Calculated properties

- Nb2WMoSe8 in P-6m2, Ta substituting for Nb, 1 in 6: DFT (r2SCAN) density of states within about 0.4 eV of the Fermi level 0.386 states/eV per atom
- SrCuTeO6 in P312, neutral native O interstitial, 27 atoms per supercell: r2SCAN+D3(BJ) density of states within about 0.4 eV of the Fermi level 0.191 states/eV per atom, spin polarisation near the Fermi level 54.78 %, net spin moment of the cell 2.995 μB, largest spin moment on one atom 1.001 μB
- Ba4PtAg2 in P-1, neutral Ag-on-Pt antisite, 35-atom cell: DFT (PBEsol) density of states within about 0.4 eV of the Fermi level 0.648 states/eV per atom
- W2Mo2Ir3Pt in Pmm2, neutral W monovacancy, 32 atoms per supercell: DFT (r2SCAN) density of states within about 0.4 eV of the Fermi level 0.666 states/eV per atom
- Ru3Pd4 in C2/m: BEEF-vdW density of states within about 0.4 eV of the Fermi level 1.344 states/eV per atom
- B2 RuAl in Pm-3m, Ti substituting for Ru, 1 in 16: DFT (r2SCAN) density of states within about 0.4 eV of the Fermi level 0.623 states/eV per atom
- L12 Pt3In, Fe on the In site, 1/8 substitution: vdW-DF2 density of states within about 0.4 eV of the Fermi level 0.852 states/eV per atom, spin polarisation near the Fermi level -3.16 %, largest spin moment on one atom 3.317 μB
- Y2ZnAl3 in Fmmm: DFT (r2SCAN) density of states within about 0.4 eV of the Fermi level 0.476 states/eV per atom
- Hf2ZrNbS8 in P3m1, N on the S site (site 1 of 8), 1/24 substitution: HSE12s density of states within about 0.4 eV of the Fermi level 0.255 states/eV per atom
- Ba2Pd3In in R-3m, neutral N interstitial, 24 atoms per supercell: DFT (PBEsol) density of states within about 0.4 eV of the Fermi level 0.503 states/eV per atom
- Mn6Co2Al7Ge in P4mm, far configuration: DFT (PBEsol) density of states within about 0.4 eV of the Fermi level 0.540 states/eV per atom, spin polarisation near the Fermi level -32.46 %, net spin moment of the cell 26.27 μB, largest spin moment on one atom 2.271 μB, interaction energy of the pair (negative for attraction) 0.142 eV
- YNb2Pd9 in I4/mmm, Zn substituting for Pd (site 1 of 4), 1 in 18: hybrid DFT (HSE06) density of states within about 0.4 eV of the Fermi level 0.323 states/eV per atom
- Ba2IrGaN in P4/mmm, O on the N site, dopant: O, 12.5%: hybrid DFT (HSE06) (remark: doubtful: the cells may differ in a second way, such as a distortion that only some of them made, so their differences needn't come from the stated change) density of states within about 0.4 eV of the Fermi level 0.461 states/eV per atom
- Mg4Au3Ge in C2/m: DFT (PBEsol) density of states within about 0.4 eV of the Fermi level 0.286 states/eV per atom
- Cu2InSeS2 in Cc: BEEF-vdW density of states within about 0.4 eV of the Fermi level 0.489 states/eV per atom
- AgGa2Se4 in P-42m, Au on the Ag site, 1/4 substitution: DFT (r2SCAN) density of states within about 0.4 eV of the Fermi level 0.421 states/eV per atom